Calculated properties

Q: What does GGA-PBEsol give for the (11-20) facet of BaPdGe<sub>2</sub> in No. 166 (12.8 Å thick layer)?
A: The work function is 3.44 eV.

Q: What does r2SCAN+SOC give for the (010) facet of Sc<sub>3</sub>AsTe<sub>2</sub> in No. 15 (18.0 Å thick layer)?
A: The work function is 3.37 eV.

Q: What does HSEsol give for the (110) facet of SnCoGe in No. 216 (14.5 Å thick layer)?
A: The work function is 4.73 eV.

Task: estimate the TASK result for the (100) facet of MnFeAl<sub>2</sub> in No. 119 (5.4 Å thick layer).
Answer: work function 4.22 eV

Q: What does HSE06 hybrid DFT give for the (001) facet of Ti<sub>5</sub>C<sub>4</sub>O in No. 71 (15.2 Å thick layer)?
A: The work function is 3.48 eV.

Q: What does GGA-PBEsol give for the (110) surface of W5Ir4Ni in P4/mmm (7.7 Å film)?
A: The work function is 4.86 eV.

Q: What does r2SCAN meta-GGA give for the (0001) facet of FeCo<sub>4</sub> in No. 166 (8.0 Å thick layer)?
A: The work function is 4.48 eV.

Task: estimate the SCAN+rVV10 result for the (001) facet of CrIr<sub>2</sub> in No. 63 (10.6 Å thick layer).
Answer: work function 5.39 eV

Task: estimate the MS-PBEl result for the (110) facet of HfTi<sub>2</sub>Se in No. 63 (9.9 Å thick layer).
Answer: work function 3.18 eV

Q: What does GGA-PBEsol give for a (110)-oriented film of Pt<sub>8</sub>Pd (film thickness ~12 Å, {100}-oriented with respect to the parent cubic axes, Ru in place of the outermost Pt)?
A: The work function is 5.28 eV.

Q: What does r2SCAN+SOC give for the (110) facet of Zr<sub>3</sub>Au in No. 123 (9.0 Å thick layer)?
A: The work function is 3.85 eV.

Q: What does rev-vdW-DF2 give for the (10-11) surface of Cu in R-3m (10.8 Å film)?
A: The work function is 4.99 eV.
In experiments on Cu (Fm-3m), the work function is 4.59 eV.

Task: estimate the mTASK result for the (110) surface of Sr2Ag in C2/m (12.0 Å film).
Answer: work function 1.89 eV

Task: estimate the HSE06 hybrid DFT result for the (100) facet of Zr<sub>8</sub>Au in No. 139 (19.1 Å thick layer).
Answer: work function 3.38 eV

Task: estimate the sX-LDA result for the (0001) facet of Mg<sub>3</sub>La in No. 194 (7.9 Å thick layer).
Answer: work function 3.34 eV

Task: estimate the r2SCAN meta-GGA result for the (111) facet of IrRh<sub>3</sub> in No. 221 (8.8 Å thick layer).
Answer: work function 5.26 eV

Q: What does HSE12s give for the (100) facet of YZrGe in No. 139 (8.2 Å thick layer)?
A: The work function is 3.33 eV.

Task: estimate the AM05 result for the (10-10) surface of Mg3Y3CuZn2 in P-62m (19.2 Å film).
Answer: work function 2.37 eV

Task: estimate the vdW-DF3-opt2 result for the (100) surface of CaScSe2 in P4/nmm (7.9 Å film).
Answer: work function 3.17 eV

Q: What does HSE06 hybrid DFT give for the (100) surface of RhCoP in P4/nmm (8.8 Å film)?
A: The work function is 4.94 eV.

Q: What does r2SCAN+rVV10 give for the (010) facet of PdCu<sub>4</sub> in No. 12 (3.7 Å thick layer) (remark: doubtful)?
A: The work function is 4.84 eV.

Q: What does MVS give for the (100) surface of BaFe2Se4 in I4/m (3.8 Å film) (remark: doubtful)?
A: The work function is 5.40 eV.

Q: What does r2SCAN meta-GGA give for the (11-20) facet of PdAu<sub>3</sub>Sn<sub>6</sub> in No. 156 (4.5 Å thick layer)?
A: The work function is 4.47 eV.

Q: What does HISS give for the (110) facet of Sc<sub>4</sub>RuPd<sub>3</sub> in No. 123 (9.1 Å thick layer)?
A: The work function is 3.81 eV.

Q: What does GGA-PBEsol give for the (100) facet of MoFeRhNi in No. 119 (9.1 Å thick layer)?
A: The work function is 4.70 eV.

Q: What does BEEF-vdW give for a (010)-oriented film of CuP<sub>4</sub> (~7 Å thick, outermost P replaced by As)?
A: The work function is 4.92 eV.

Q: What does GGA-PBEsol give for the (100) facet of ZrV<sub>2</sub>B<sub>2</sub> in No. 139 (5.1 Å thick layer)?
A: The work function is 4.07 eV.

Q: What does vdW-DF give for the (001) facet of La<sub>3</sub>Ag<sub>3</sub>In in No. 2 (14.6 Å thick layer)?
A: The work function is 2.56 eV.

Q: What does GGA-PBEsol give for the (11-20) facet of IrCo<sub>2</sub>Ag in No. 166 (6.6 Å thick layer)?
A: The work function is 4.51 eV.

Task: estimate the optB88-vdW result for a (110)-oriented film of Hf<sub>2</sub>RhZn (~9 Å thick, outermost Rh replaced by Cu).
Answer: work function 4.48 eV

Task: estimate the r2SCAN meta-GGA result for the (110) surface of CrMn2Si in Fm-3m (7.8 Å film) (remark: doubtful).
Answer: work function 4.85 eV

Task: estimate the vdW-DF2 result for the (10-10) facet of BaCa<sub>6</sub> in No. 148 (14.2 Å thick layer).
Answer: work function 1.47 eV